According to MACE-MPA-0 (machine-learned potential), the (010) LaSb$_{2}$ surface in P2$_{1}$/c (14.5 Å thick film) has a surface formation energy of 0.51 J m-2. At the HSE06 level, a neutral O interstitial in GaAl3N3P in Cm (32-atom cell) shows a calculated largest E$_{g}$ near the Fermi energy of 0.886 eV and a calculated gap between the highest occupied and lowest unoccupied levels of 0.886 eV. According to LDA, Bi substituting for S (site 2 of 3) in SnGeS3 in P21/c (1 in 24) has a net spin magnetic moment per cell of 1 μ_B and a highest spin moment of any atom of 0.686 μ_B. According to r2SCAN, a germanium-on-antimony substitution in La$_{3}$SbO$_{3}$ in P$\bar{1}$ (substitution level 1/4) (remark: doubtful) has an energy of substitution of 1.57 eV. At the PET-OMat-S (machine-learned potential) level, ZrIrPdAl in F-43m shows an atomic volume of 16.5 Å^3/atom. At the PBEsol level, the (101) Hf$_{4}$AlP surface in P4/mcc (6.1 Å thick film) shows a surface formation energy of 2.14 J m-2. According to PBEsol, CaCdPb in P-62m has a DOS near E$_{F}$ (about ±0.2 eV) of 0.203 states/eV per atom. According to B3PW91, a neutral O vacancy (site 3 of 4) in ScCu4Ga3O8 in P2/m (32-atom cell) has a calculated largest E$_{g}$ near the Fermi energy of 2.973 eV and a calculated gap between the highest occupied and lowest unoccupied levels of 2.973 eV. At the PBEsol level, the (110) La$_{6}$Co$_{2}$N surface in C2/m (14.9 Å thick film) shows a DOS near E$_{F}$ (about ±0.2 eV) of 1.023 states/eV per atom. According to r2SCAN, a neutral Hf vacancy (site 4 of 5) in Hf5ZrN4O6 in Cm (32-atom cell) (remark: doubtful) has a net spin magnetic moment per cell of 4 μ_B and a highest spin moment of any atom of 1.249 μ_B. According to HSE06, the (110) MnRhNiGa surface in F$\bar{4}$3m (8.3 Å thick film) has a magnetic moment per atom of 1.31 μB/atom. According to r2SCAN, a neutral magnesium-site vacancy (site 2 of 2) in Mg$_{2}$Zn$_{3}$SSe$_{4}$ in R3m (40-atom simulation cell) has a net spin magnetic moment per cell of 1.987 μ_B and a highest spin moment of any atom of 0.318 μ_B.